DFT results

DFT (LDA) run on InSe (indium(II) selenide) in No. 160 finished: volume = 27.9 Å³/atom
mBJ run on AlScBN3 in No. 156 finished: calculated band gap = 3.78 eV
DFT-PBE run on NiSi2 in Fm-3m, +2.4% uniaxial strain along [001] finished: density of states within about 0.2 eV of the Fermi level = 0.303 states/eV per atom, mean Fermi velocity = 6.860 10⁵ m/s, energy relative to the unstrained cell = 1.737 meV/atom, uniaxial stress, positive in tension = 1.862 GPa
DFT-PBEsol run on PbMoCSn in No. 156 finished: formation energy = 0.92 eV/atom
PBE+U run on Sr4Co6O13 in Fmm2 finished: largest spin moment on one atom = 2.950 μB
DFT (LDA) run on NiCoB2 in No. 31 finished: calculated band gap = 0.00 eV
DFT (r2SCAN) run on PdPtSe2S2 in No. 4, +1.5% uniaxial deformation along [100] finished: calculated band gap = 0.15 eV
DFT-PBEsol run on LiVF3 in R-3, -4.5% biaxial strain in the (0001) plane, other dimensions held finished: calculated smallest direct gap = 1.906 eV